HISS gives an O dangling bond with one Si back-bond near the SiO2/Si0.5Ge0.5(001) interface, with the Si0.5Ge0.5 strained to Si (5.3 Å into the amorphous SiO2 from interface 1, total charge 0, reaction: O-H + H′2 → O-H′ + HH′) (remark: one path at one site in one model; the same calculation in HSE06 missed its lab check) an energy of the activated complex (ref. charge-neutral passivated site alone and free H2) of 3.14 eV.